Computed values

DFT (PBEsol) run on In2AlAs3 in P3m1, -2.4% uniaxial strain parallel to [11-20] (remark: doubtful: the gap is so narrow that the bands may be crossed or inverted) finished: theoretical minimum direct band gap = 0.095 eV
PW91 run on YSc2F9 in Cmmm finished: average volume per atom = 18.0 Å^3/atom
PBE+D3 run on MgZnO2 in R-3m, +0.8% biaxial strain in the (0001) plane finished: average volume per atom = 9.9 Å^3/atom
PBE+D3(BJ) run on BaCd2Sb2 in P-3m1 finished: formation energy from the elements = -0.52 eV atom⁻¹
DFT (PBE) run on CdMnCl4, two-dimensional (2D) nanosheet, in-plane uniaxial ε = -2%, ⊥ shortest lattice translation (remark: doubtful) finished: effective mass of electrons = 1.85 m_e
DFT (PBE) run on ordered ZnS0.5Se0.5 in P-4m2, biaxial ε∥ = +1.5%, (001) plane finished: lowest zone-center optical phonon frequency (negative if imaginary) = 83.35 cm⁻¹
DFT (PBE) run on ordered FeSe0.5Te0.5 in P-6m2 finished: calculated density = 7.545 g cm⁻³, average nearest-neighbor distance = 2.523 Å, a = 4.001 Å, cell parameter along the c axis = 5.052 Å, average nearest-neighbor distance at the 8-coordinate Fe site = 2.606 Å
DFT (PBE) run on Ti3HfCP3 in R3m, -1.5% uniaxial strain parallel to [0001] finished: theoretical Eg = 0.00 eV